Within r²SCAN+rVV10 with HSE06 band edges, the Ta2C (0001)/GaTe (20-1) contact (remark: this method failed a lab check: a barrier's change between two metals on one substrate) is found to have a barrier height Φ_Bn of 1.10 eV and a barrier height Φ_Bp of 0.55 eV. Within r²SCAN with HSE06 band edges, the MgEr/GaN (10-10) interface (remark: this method failed its lab check; 4f levels left out) is found to have a barrier height Φ_Bn of 1.12 eV and a barrier height Φ_Bp of 2.03 eV.